Calculated properties

Ga₂AgSc₈ [C2/m] was studied in DFT-r2SCAN, where its intraband plasma frequency equals 1.26 eV, its root mean square (RMS) electron velocity on the Fermi surface equals 1.51 ×10⁵ m/s, its bulk resistivity × electron mean free path equals 50.2 ×10⁻¹⁶ Ω m², its plasma frequency along the direction where it is lowest equals 1.12 eV, its max. plasma freq. equals 1.48 eV and its resistivity–mean free path product along the best axis equals 37.4 ×10⁻¹⁶ Ω m².

CoMgSi₃ [Cmmm] was studied in DFT-r2SCAN, where its intraband plasma frequency equals 4.69 eV, its root mean square (RMS) electron velocity on the Fermi surface equals 5.84 ×10⁵ m/s, its bulk resistivity × electron mean free path equals 13.6 ×10⁻¹⁶ Ω m², its plasma frequency along the direction where it is lowest equals 3.00 eV, its max. plasma freq. equals 5.47 eV and its resistivity–mean free path product along the best axis equals 10.3 ×10⁻¹⁶ Ω m².

Within DFT-r2SCAN, GaCu₃Zr₂ [Fmmm] is found to have an intraband plasma frequency of 4.25 eV, a root mean square (RMS) electron velocity on the Fermi surface of 3.99 ×10⁵ m/s, a bulk resistivity × electron mean free path of 11.5 ×10⁻¹⁶ Ω m², a plasma frequency along the direction where it is lowest of 3.02 eV, a max. plasma freq. of 5.95 eV and a resistivity–mean free path product along the best axis of 5.96 ×10⁻¹⁶ Ω m².

W3Ni3C [Fd-3m] was studied in DFT-r2SCAN, where its intraband plasma frequency equals 1.95 eV, its root mean square (RMS) electron velocity on the Fermi surface equals 1.46 ×10⁵ m/s and its bulk resistivity × electron mean free path equals 20.6 ×10⁻¹⁶ Ω m².

Zn₂Au₅Pd [Pbam] was studied in DFT-r2SCAN, where its intraband plasma frequency equals 5.39 eV, its root mean square (RMS) electron velocity on the Fermi surface equals 7.38 ×10⁵ m/s, its bulk resistivity × electron mean free path equals 13.4 ×10⁻¹⁶ Ω m², its plasma frequency along the direction where it is lowest equals 5.06 eV, its max. plasma freq. equals 5.80 eV and its resistivity–mean free path product along the best axis equals 12.0 ×10⁻¹⁶ Ω m².

Pt₃Mo [I4/mmm] was studied in DFT-r2SCAN, where its intraband plasma frequency equals 5.52 eV, its root mean square (RMS) electron velocity on the Fermi surface equals 5.21 ×10⁵ m/s, its bulk resistivity × electron mean free path equals 8.75 ×10⁻¹⁶ Ω m², its plasma frequency along the direction where it is lowest equals 3.99 eV, its max. plasma freq. equals 6.14 eV and its resistivity–mean free path product along the best axis equals 7.20 ×10⁻¹⁶ Ω m².

Within DFT-r2SCAN, Hf₂ScB₆ [P6/mmm] is found to have an intraband plasma frequency of 5.44 eV, a root mean square (RMS) electron velocity on the Fermi surface of 8.60 ×10⁵ m/s, a bulk resistivity × electron mean free path of 14.4 ×10⁻¹⁶ Ω m², a plasma frequency along the direction where it is lowest of 5.18 eV, a max. plasma freq. of 5.57 eV and a resistivity–mean free path product along the best axis of 13.6 ×10⁻¹⁶ Ω m².

Au₄MgSc₂Sr [R-3m] was studied in DFT-r2SCAN, where its intraband plasma frequency equals 3.29 eV, its root mean square (RMS) electron velocity on the Fermi surface equals 3.90 ×10⁵ m/s, its bulk resistivity × electron mean free path equals 18.7 ×10⁻¹⁶ Ω m², its plasma frequency along the direction where it is lowest equals 3.15 eV, its max. plasma freq. equals 3.35 eV and its resistivity–mean free path product along the best axis equals 17.6 ×10⁻¹⁶ Ω m².

Sn₅Ba [P6/mmm] was studied in DFT-r2SCAN, where its intraband plasma frequency equals 6.53 eV, its root mean square (RMS) electron velocity on the Fermi surface equals 10.8 ×10⁵ m/s, its bulk resistivity × electron mean free path equals 13.2 ×10⁻¹⁶ Ω m², its plasma frequency along the direction where it is lowest equals 3.20 eV, its max. plasma freq. equals 7.68 eV and its resistivity–mean free path product along the best axis equals 9.98 ×10⁻¹⁶ Ω m².

Ga₃Ru₂Ca₂ [C2/m] was studied in DFT-r2SCAN, where its intraband plasma frequency equals 3.34 eV, its root mean square (RMS) electron velocity on the Fermi surface equals 4.09 ×10⁵ m/s, its bulk resistivity × electron mean free path equals 19.7 ×10⁻¹⁶ Ω m², its plasma frequency along the direction where it is lowest equals 2.14 eV, its max. plasma freq. equals 4.49 eV and its resistivity–mean free path product along the best axis equals 12.2 ×10⁻¹⁶ Ω m².

Within DFT-r2SCAN, Ga₂AgSr [Cmcm] is found to have an intraband plasma frequency of 4.18 eV, a root mean square (RMS) electron velocity on the Fermi surface of 6.50 ×10⁵ m/s, a bulk resistivity × electron mean free path of 19.3 ×10⁻¹⁶ Ω m², a plasma frequency along the direction where it is lowest of 3.92 eV, a max. plasma freq. of 4.62 eV and a resistivity–mean free path product along the best axis of 16.1 ×10⁻¹⁶ Ω m².

Within DFT-r2SCAN, MnNbHf [I4mm] is found to have an intraband plasma frequency of 4.96 eV, a root mean square (RMS) electron velocity on the Fermi surface of 4.23 ×10⁵ m/s, a bulk resistivity × electron mean free path of 9.18 ×10⁻¹⁶ Ω m², a plasma frequency along the direction where it is lowest of 3.81 eV, a max. plasma freq. of 5.45 eV and a resistivity–mean free path product along the best axis of 7.53 ×10⁻¹⁶ Ω m².

MnFe2Pd9 [P4/mmm] was studied in DFT-r2SCAN, where its intraband plasma frequency equals 4.96 eV, its root mean square (RMS) electron velocity on the Fermi surface equals 4.88 ×10⁵ m/s, its bulk resistivity × electron mean free path equals 12.8 ×10⁻¹⁶ Ω m², its plasma frequency along the direction where it is lowest equals 4.79 eV, its max. plasma freq. equals 5.05 eV and its resistivity–mean free path product along the best axis equals 12.2 ×10⁻¹⁶ Ω m².

FeMnSi [P3m1] was studied in DFT-r2SCAN, where its intraband plasma frequency equals 1.22 eV, its root mean square (RMS) electron velocity on the Fermi surface equals 1.33 ×10⁵ m/s, its bulk resistivity × electron mean free path equals 47.3 ×10⁻¹⁶ Ω m², its plasma frequency along the direction where it is lowest equals 1.13 eV, its max. plasma freq. equals 1.38 eV and its resistivity–mean free path product along the best axis equals 36.4 ×10⁻¹⁶ Ω m².

Mg4MnNb3N8 [R-3m] was studied in DFT-r2SCAN, where its intraband plasma frequency equals 3.60 eV, its root mean square (RMS) electron velocity on the Fermi surface equals 3.81 ×10⁵ m/s, its bulk resistivity × electron mean free path equals 15.7 ×10⁻¹⁶ Ω m², its plasma frequency along the direction where it is lowest equals 2.55 eV, its max. plasma freq. equals 4.02 eV and its resistivity–mean free path product along the best axis equals 12.6 ×10⁻¹⁶ Ω m².

ZrNb2Si2 [P4/mbm] was studied in DFT-r2SCAN, where its intraband plasma frequency equals 2.71 eV, its root mean square (RMS) electron velocity on the Fermi surface equals 4.31 ×10⁵ m/s, its bulk resistivity × electron mean free path equals 30.7 ×10⁻¹⁶ Ω m², its plasma frequency along the direction where it is lowest equals 2.49 eV, its max. plasma freq. equals 3.09 eV and its resistivity–mean free path product along the best axis equals 23.9 ×10⁻¹⁶ Ω m².

Within DFT-r2SCAN, Zn₂AgMg₃Y₃ [P-62m] is found to have an intraband plasma frequency of 3.54 eV, a root mean square (RMS) electron velocity on the Fermi surface of 3.80 ×10⁵ m/s, a bulk resistivity × electron mean free path of 15.7 ×10⁻¹⁶ Ω m², a plasma frequency along the direction where it is lowest of 2.73 eV, a max. plasma freq. of 4.77 eV and a resistivity–mean free path product along the best axis of 8.91 ×10⁻¹⁶ Ω m².

Within DFT-r2SCAN, Rh₂Mg₂Ca [P4/mbm] is found to have an intraband plasma frequency of 4.24 eV, a root mean square (RMS) electron velocity on the Fermi surface of 6.36 ×10⁵ m/s, a bulk resistivity × electron mean free path of 18.2 ×10⁻¹⁶ Ω m², a plasma frequency along the direction where it is lowest of 3.63 eV, a max. plasma freq. of 5.24 eV and a resistivity–mean free path product along the best axis of 12.9 ×10⁻¹⁶ Ω m².

Within DFT-r2SCAN, InNi₂Mg₂ [Immm] is found to have an intraband plasma frequency of 5.52 eV, a root mean square (RMS) electron velocity on the Fermi surface of 6.69 ×10⁵ m/s, a bulk resistivity × electron mean free path of 11.6 ×10⁻¹⁶ Ω m², a plasma frequency along the direction where it is lowest of 4.20 eV, a max. plasma freq. of 6.56 eV and a resistivity–mean free path product along the best axis of 8.17 ×10⁻¹⁶ Ω m².

Within DFT-r2SCAN, gadolinium nickel borocarbide [I4/mmm] is found to have an intraband plasma frequency of 4.67 eV, a root mean square (RMS) electron velocity on the Fermi surface of 4.75 ×10⁵ m/s, a bulk resistivity × electron mean free path of 11.4 ×10⁻¹⁶ Ω m², a plasma frequency along the direction where it is lowest of 4.08 eV, a max. plasma freq. of 4.94 eV and a resistivity–mean free path product along the best axis of 10.5 ×10⁻¹⁶ Ω m².

Ir₂PaEu [Pmmn] was studied in DFT-r2SCAN, where its intraband plasma frequency equals 2.87 eV, its root mean square (RMS) electron velocity on the Fermi surface equals 2.94 ×10⁵ m/s, its bulk resistivity × electron mean free path equals 19.7 ×10⁻¹⁶ Ω m², its plasma frequency along the direction where it is lowest equals 1.65 eV, its max. plasma freq. equals 4.03 eV and its resistivity–mean free path product along the best axis equals 11.3 ×10⁻¹⁶ Ω m².

Zn₂Ir₃Mn [Cmmm] was studied in DFT-r2SCAN, where its intraband plasma frequency equals 3.11 eV, its root mean square (RMS) electron velocity on the Fermi surface equals 2.99 ×10⁵ m/s, its bulk resistivity × electron mean free path equals 19.4 ×10⁻¹⁶ Ω m², its plasma frequency along the direction where it is lowest equals 2.34 eV, its max. plasma freq. equals 3.85 eV and its resistivity–mean free path product along the best axis equals 12.5 ×10⁻¹⁶ Ω m².

AgCu₃ [Pmma] was studied in DFT-r2SCAN, where its intraband plasma frequency equals 8.50 eV, its root mean square (RMS) electron velocity on the Fermi surface equals 11.4 ×10⁵ m/s, its bulk resistivity × electron mean free path equals 7.90 ×10⁻¹⁶ Ω m², its plasma frequency along the direction where it is lowest equals 8.28 eV, its max. plasma freq. equals 8.71 eV and its resistivity–mean free path product along the best axis equals 7.63 ×10⁻¹⁶ Ω m².

Within DFT-r2SCAN, In₅Cu₂Sr [Immm] is found to have an intraband plasma frequency of 4.94 eV, a root mean square (RMS) electron velocity on the Fermi surface of 8.83 ×10⁵ m/s, a bulk resistivity × electron mean free path of 18.5 ×10⁻¹⁶ Ω m², a plasma frequency along the direction where it is lowest of 4.27 eV, a max. plasma freq. of 5.81 eV and a resistivity–mean free path product along the best axis of 13.8 ×10⁻¹⁶ Ω m².